At the AM05 level, the neutral Hf vacancy (site 3 of 5) in Hf5 N4 O6 Zr1 [Cm, No. 8] (32 atoms/cell) shows a calculated widest gap near the Fermi level of 2.751 eV and a calculated gap between filled and empty levels of 0.000 eV.
According to HSE06, a Co substitutional on Al in B2 IrAl [Pm$\bar{3}$m, No. 221] (1-in-16 replacement) (remark: doubtful: it includes the strain energy of another functional's geometry) has a substitution energy of 0.9 eV.
According to vdW-DF3-opt1, the (010) surface of Mg2Rh [Cmcm] (13.6 Å film) has a density of states within about 0.2 eV of the Fermi level of 0.310 states/eV per atom.
According to MACE-MPA-0 (machine-learned potential), the neutral Th vacancy in In1 Pt1 Th1 [P$\bar{6}$2m, No. 189] (relative to the pure elements, supercell of 27 atoms) has a formation energy of 3.0 eV.
At the PBEsol level, a Se substitutional on P in chalcopyrite cadmium germanium phosphide (1-in-16 replacement) shows a calculated widest gap near the Fermi level of 0.572 eV and a calculated gap between filled and empty levels of 0.000 eV. In experiments on undoped CdGeP2 (I-42d), the band gap is 1.8 eV.
At the PBEsol level, the (001) surface plane of Ca1 Co1 F4 [I4$_{1}$/a, No. 88] (8.2 Å slab) shows a magnetic moment of 0.5 μB/atom.
At the PBEsol+DMFT level, In7 Rh4 Y3 [P$\bar{1}$, No. 2] shows a largest lasting moment of a d shell in the paramagnet of 0.035 μB and a largest instantaneous moment of a d shell of 1.146 μB.
According to r2SCAN, an I substitutional on S (site 1 of 2) in a sheet of Mo2 S2 Se1 Te1 (1-in-12 replacement) has a calculated widest gap near the Fermi level of 1.226 eV and a calculated gap between filled and empty levels of 0.000 eV.